Crystal; Symmetry; Case; experimental value; Theory; Result
NbInSn; Cmcm; in the unit cell of ZrInSn; -; r2SCAN+SOC; D(E) averaged from about 0.2 eV below to about 0.2 eV above EF 0.372 states/eV per atom
TaHfCN; R3m; -; -; HSE06; "D(E) averaged from about 0.2 eV below to about 0.2 eV above EF 0.246 states/eV per atom; mean Fermi speed 8.822 10⁵ m/s"
ZrVS3Te; P3m1; -; -; rVV10; "D(E) averaged from about 0.2 eV below to about 0.2 eV above EF 0.612 states/eV per atom; DOS spin polarization near EF 65.47 %; maximum local spin moment 1.245 Bohr magnetons"
Mg2Pt3As; R-3m; in the unit cell of Mg2Ni3As; -; PBEsol+SOC; D(E) averaged from about 0.2 eV below to about 0.2 eV above EF 0.309 states/eV per atom
Pb3Ge5; Amm2; -; -; LDA; D(E) averaged from about 0.2 eV below to about 0.2 eV above EF 0.129 states/eV per atom
TiMoPtAl3; Amm2; -; -; OFR2; D(E) averaged from about 0.2 eV below to about 0.2 eV above EF 0.307 states/eV per atom
GaCuOS; R-3m; -; -; PBEsol; D(E) averaged from about 0.2 eV below to about 0.2 eV above EF 0.159 states/eV per atom
Au5Ag; P4/mmm; in the unit cell of Au5Cu; -; r2SCAN; D(E) averaged from about 0.2 eV below to about 0.2 eV above EF 0.256 states/eV per atom
Zr2VS2Se4; P3m1; -; -; LDA; "D(E) averaged from about 0.2 eV below to about 0.2 eV above EF 0.379 states/eV per atom; DOS spin polarization near EF 51.12 %; maximum local spin moment 1.080 Bohr magnetons"
La2NiZn; R3m; -; -; PBEsol; "D(E) averaged from about 0.2 eV below to about 0.2 eV above EF 0.897 states/eV per atom; mean Fermi speed 2.641 10⁵ m/s; shear modulus (VRH average) 12.48 GPa; Hill Young's modulus EH 32.86 GPa; elastic modulus C11 76.06 GPa; elastic modulus C12 54.23 GPa"
B2 RhAl; Pm-3m; +2% uniaxial strain along [110], other dimensions held; -; r2SCAN; "D(E) averaged from about 0.2 eV below to about 0.2 eV above EF 0.286 states/eV per atom; mean Fermi speed 5.544 10⁵ m/s; energy difference ΔE with respect to the unstrained lattice 5.831 meV/atom; uniaxial stress (tension positive) 6.878 GPa"
Zr2CoIr3In2; C222; +3% biaxial strain in (010), no Poisson relaxation; -; LDA; D(E) averaged from about 0.2 eV below to about 0.2 eV above EF 0.438 states/eV per atom
InLaPt4; F-43m; -; -; WC; D(E) averaged from about 0.2 eV below to about 0.2 eV above EF 0.476 states/eV per atom
Mg2Sc2Cu3Zn; P-4m2; in the unit cell of Mg2Sc2Au3Zn; -; r2SCAN+SOC; D(E) averaged from about 0.2 eV below to about 0.2 eV above EF 0.636 states/eV per atom
PdNi2Ga; P4/mmm; -; -; AM05+SOC; "D(E) averaged from about 0.2 eV below to about 0.2 eV above EF 0.969 states/eV per atom; maximum local spin moment 0.328 Bohr magnetons; highest atom-resolved orbital moment mL in absolute value 0.024 Bohr magnetons"
gold; Fm-3m; -; plasma energy = 8.6 eV (Drude fit to optical data); PBEsol; "D(E) averaged from about 0.2 eV below to about 0.2 eV above EF 0.285 states/eV per atom; mean Fermi speed 13.34 10⁵ m/s; direction-averaged Drude plasma frequency 8.930 eV; product of resistivity and electron mean free path, averaged over directions 8.359 10⁻¹⁶ Ω m²"